[r²SCAN] Ag4Cd2SiGeS8 in Pm: hole effective mass (harmonic mean over directions) = 0.999 m_e, median photon energy hν for optical transitions = 6.005 eV, mixing enthalpy with respect to Pmn21 Ag2CdSiS4 and Pmn21 Ag2CdGeS4 = 0.424 meV/atom
[TM] lead cadmium sulfide Pb4CdS5 in No. 87: hole effective mass (harmonic mean over directions) = 0.384 m_e
[r²SCAN] barium strontium oxide BaSr4O5 in No. 12 (remark: doubtful): hole effective mass (harmonic mean over directions) = 1.512 m_e
[PBEsol] strontium cadmium oxide Sr2CdO3 in No. 71 (remark: doubtful): hole effective mass (harmonic mean over directions) = 1.085 m_e
[rVV10] O1 Sb1 Se1 in No. 5, 2D sheet, 4 layers thick: hole effective mass (harmonic mean over directions) = 2.321 m_e
[r2SCAN+SOC] Cd1 S3 Se1 Zn3 in No. 8: hole effective mass (harmonic mean over directions) = 0.421 m_e
[r²SCAN] Ge2Sb4STe7 in Pm: hole effective mass (harmonic mean over directions) = 0.418 m_e
[LDA] Tl2O in R-3m, sheet, 2 layers: hole effective mass (harmonic mean over directions) = 0.172 m_e
[r²SCAN] SrTaNO2 in I4cm: hole effective mass (harmonic mean over directions) = 0.501 m_e, G_VRH = 102.1 GPa, E_VRH = 247.8 GPa, elastic modulus C11 = 310.5 GPa, elastic modulus C12 = 90.06 GPa, elastic modulus C13 = 92.39 GPa
[HSE06] MgZnSe2 in Cmmm: hole effective mass (harmonic mean over directions) = 0.653 m_e
[r²SCAN] Au1 K5 O2 Te1 in No. 123: hole effective mass (harmonic mean over directions) = 2.067 m_e, G_VRH = 12.16 GPa, E_VRH = 31.42 GPa, elastic modulus C11 = 46.02 GPa, elastic modulus C12 = 8.82 GPa, elastic modulus C13 = 15.06 GPa
[r²SCAN] barium strontium lead oxide Ba2SrPbO5 in No. 111 (remark: doubtful): hole effective mass (harmonic mean over directions) = 1.311 m_e
[WC] As1 Ba4 Br5 in No. 71: hole effective mass (harmonic mean over directions) = 2.479 m_e
[GAM] scandium silver tin sulfide ScAgSnS3 in No. 63: hole effective mass (harmonic mean over directions) = 0.719 m_e
[LDA] As2 Cd1 O2 Y2 Zn1 in No. 115: hole effective mass (harmonic mean over directions) = 0.266 m_e
[PBEsol] beryllium magnesium zinc sulfide Be2Mg5ZnS8 in No. 5 (remark: doubtful: it relaxed to a cell whose proportions differ from the given one's by over 8%): hole effective mass (harmonic mean over directions) = 0.585 m_e, mixing enthalpy with respect to I-42m BeZn3S4 and I-42m BeMg3S4 = 2.227 meV/atom
[LDA] Rb3 Se3 Ta1 Te1 in No. 36: hole effective mass (harmonic mean over directions) = 1.225 m_e
[r2SCAN+rVV10] MoWO6 in P-1 (remark: doubtful): hole effective mass (harmonic mean over directions) = 1.679 m_e
[r²SCAN] Mg5 S1 Se2 Te2 in No. 8: hole effective mass (harmonic mean over directions) = 0.644 m_e, mixing enthalpy with respect to Imm2 Mg5SSe4 and Imm2 Mg5STe4 = 10.82 meV/atom
[r²SCAN] francium potassium chloride Fr2KCl3 in No. 164 (remark: doubtful): hole effective mass (harmonic mean over directions) = 8.648 m_e
[r2SCAN+D3(BJ)] Hg1 Mg2 S1 Se1 Te1 in No. 8: hole effective mass (harmonic mean over directions) = 0.248 m_e
[BEEF-vdW] actinium zinc vanadium nitride AcZn2VN4 in No. 121: hole effective mass (harmonic mean over directions) = 0.712 m_e
[rVV10] ZnTe (zinc telluride) in No. 166, 2D sheet, 1 layer thick: hole effective mass (harmonic mean over directions) = 0.221 m_e
[LDA] indium tin oxide In2SnO5 in No. 63 (remark: doubtful): hole effective mass (harmonic mean over directions) = 1.186 m_e